First-principles data

compound & symmetry & method & remark & result \\
\hline
Tl$_2$Ti$_3$B$_4$(0001) slab & R$\bar{3}$m, No. 166 & DFT-r2SCAN & - & γ$_{surf}$ 0.40 J/m² \\
NbKSi$_3$O$_9$ & P$\bar{6}$c2, No. 188 & G0W0@r2SCAN (with r2SCAN's spin-orbit coupling added) & - & computed smallest direct gap from G0W0 with spin-orbit coupling 6.38 eV; computed difference between the direct and fundamental band gaps (G0W0+SOC) 0.00 eV \\
CsAgTe & P213 & derived from HSE06, and from the study of doping limits (r2SCAN, against HSE06's band edges) & - & separation of the n-type and p-type Fermi-level pinning energies 1.39 eV \\
WBSe$_3$ & R3m, No. 160 & rev-vdW-DF2 & - & enthalpy of formation -0.39 eV/atom \\
GeSe & P213 & DFT-r2SCAN & - & modulus of rigidity (G) 12.4 GPa; elastic modulus 29.3 GPa \\
In$_7$Y$_8$SbO$_{24}$(1$\bar{1}$0) slab & P$\bar{1}$, No. 2 & DFT-r2SCAN & - & γ$_{surf}$ 1.06 J/m² \\
BiZn7O3F13 & P21 & DD-r2SCANH with spin-orbit coupling & - & lowest direct band-to-band transition energy minus band gap in DD-r2SCANH 0.20 eV \\
InHg$_2$LiTe$_4$ & I$\bar{4}$2m, No. 121 & r2SCAN+rVV10 & - & volumetric mass density 6.39 g/cm³; E$_{hull}$ (compound itself excluded from the hull) 4 meV per atom; atomization energy per atom 2.42 eV/atom \\
rock-salt MgS & Fm$\bar{3}$m, No. 225 & DD-r2SCANH & - & lowest direct band-to-band transition energy minus band gap in DD-r2SCANH 1.17 eV \\
MgCa$_3$Ba$_4$Na$_2$B$_6$N$_{12}$ & C2/m, No. 12 & DFT-HSE06 & - & computed fundamental gap including spin–orbit effects 3.49 eV \\
MgIn14TcO24 & P-1 & HSEsol & the magnetic order is undecided & magnetic moment per atom 0.07 μB/atom \\
Ta$_2$RbS$_4$ & Pmmn, No. 59 & DFT-r2SCAN & - & volumetric mass density 5.81 g/cm³; E$_{hull}$ (compound itself excluded from the hull) -26 meV per atom; atomization energy per atom 5.49 eV/atom; electronic DOS g(E$_F$) 0.33 per eV per atom \\
SnAu$_3$ & P6$_3$/mmc, No. 194 & r2SCAN+rVV10 & - & cell volume per atom 19.0 Å³ per atom \\
rock-salt BeO(331) slab & - & DFT-r2SCAN & - & γ$_{surf}$ 0.26 J/m² \\
W$_2$NbS$_5$Cl & P$\bar{3}$m1, No. 164 & HSE06+D3 & - & computed E$_g$^dir 1.27 eV; volumetric mass density 7.04 g/cm³ \\
Sc$_6$Li$_2$Sb$_3$Se$_6$(0001) slab & P$\bar{3}$1m, No. 162 & DFT-PBEsol & - & electron work function 3.82 eV \\
Sc2Hf5Ti2N10 & C2/m & DFT-r2SCAN & - & cell volume per atom 11.6 Å³ per atom \\
Sn$_7$Ti$_3$ScSbO$_{16}$ & C2/m, No. 12 & DFT-r2SCAN & - & average surface energy γ$_{avg}$ of the Wulff particle 0.42 J/m²; area fraction of the dominant facet family in the Wulff shape 24 %; flatness of the minimum-surface-energy crystal shape 1.07; elongation of the equilibrium crystal shape 2.19; equilibrium crystal shape (ECS) sphericity Ψ 0.85; formation energy of a 5 nm nanoparticle -2.163 eV/atom \\
NaAgPdCl4 & Pcca & r2SCAN+rVV10 & - & cell volume per atom 23.1 Å³ per atom \\
WHf$_{11}$Sc$_{12}$N$_{24}$ & P$\bar{6}$m2, No. 187 & DFT-r2SCAN & - & modulus of rigidity (G) 187 GPa; elastic modulus 450 GPa \\
Ti$_3$Sc$_2$O$_9$ & R$\bar{3}$c, No. 167 & DFT-HSE06 & - & computed electronic band gap 2.53 eV \\
LaAl2As3 & Cmc21 & DFT-r2SCAN & - & magnetic moment per atom 0.00 μB/atom \\
SnLiNaTe$_2$(101) slab & Pnma, No. 62 & r2SCAN+rVV10 & - & γ$_{surf}$ 0.27 J/m² \\
RhPO4 & Cmcm & TASK & - & computed smallest vertical gap minus fundamental gap at the TASK level 0.18 eV \\